DFT results

## Ir2CoPt in R3m
HSE results
computed energy band gap: 0.0 eV

## TiIr2In in P4/mmm
PBEsol+DMFT results
computed energy band gap: 0.0 eV

## (1 0 0) UBN surface in Cmcm, 3.5 Å slab
r²SCAN results
computed energy band gap: 0.0 eV

## DyMn2Ge2 in I4/mmm
HSEsol results
computed energy band gap: 0.0 eV

## (11-20) IrNiSi4 surface in R-3m, 7.8 Å slab
r²SCAN results
computed energy band gap: 0.0 eV

## (1 1 0) MoCu5 surface in P4/mmm, 7.2 Å slab
HSE results
computed energy band gap: 0.0 eV

## CsNaZnS2, (001) film, film thickness ~8 Å, plane indexed on the ordered lattice, Te replacing the outermost S atoms
HSE results
computed energy band gap: 2.7 eV

## KRb2MoSe4 in I-42m
GGA-PBEsol results
computed energy band gap: 0.0 eV

## KRb3AuBr2Cl in Pm
HSE results
computed energy band gap: 4.0 eV

## (11-20) Hf4SnC2Se surface in P-6m2, 5.0 Å slab
HSE results
computed energy band gap: 0.0 eV

## LaBiTe in Pnma, (100) surface, 4.0 Å film
HSE results
computed energy band gap: 0.0 eV

## Bi2Sb2S3Te3 in P2/m
HISS results
computed energy band gap: 0.5 eV